Calculated properties

Bi6O7Cl3F (No. 62)
functional: r²SCAN
electric field gradient Vzz at F: 4.96 ×10²¹ V/m²
EFG asymmetry parameter η at the F site: 0.25

Lu2NiGeO6 (R-3)
functional: r²SCAN+U
electron effective mass in the ab plane: 3.9 m_0
c-axis electron effective mass: 4.2 m_0

Be(NO3)2·4H2O (No. 122)
functional: r²SCAN+rVV10
electron density-of-states effective mass: 10 m_0
Nc at 300 K: 8.5e+20 cm⁻³
energy separation between the two lowest conduction bands: 0.00 eV
hole effective mass: 12 m_0
hole density-of-states effective mass: 8.8 m_0
NV (300 K): 6.5e+20 cm⁻³

KAl3Si3O10(OH)2 (No. 9)
functional: r²SCAN
average volume per atom: 11.2 A^3/atom

PdPtGe4 (Pnc2)
functional: r²SCAN
⟨V_Bader⟩(Pd): 18.4 Å3
⟨V_Bader⟩(Pt): 21.5 Å3
⟨V_Bader⟩(Ge): 17.0 Å3

BaMg2AgSi (barium magnesium silver silicide) (No. 107)
functional: r²SCAN
lightness (L*): 80
a* (CIELAB colour): -5
CIE b*: 2
C* (CIELAB color): 5

C10H20Cl2N2O2Si2 (No. 14)
functional: HSE06
computed VBM–CBM gap: 5.93 eV

CrMnRu4 (Amm2)
functional: r²SCAN
plasma energy ħω_p: 3.15 eV
rms band velocity at the Fermi level: 2.44 ×10⁵ m/s
product of resistivity and mean free path: 13.5 ×10⁻¹⁶ Ω m²
lowest Drude plasma frequency: 2.77 eV
largest principal plasma frequency: 3.77 eV
product of resistivity and electron mean free path along the most favourable axis: 9.52 ×10⁻¹⁶ Ω m²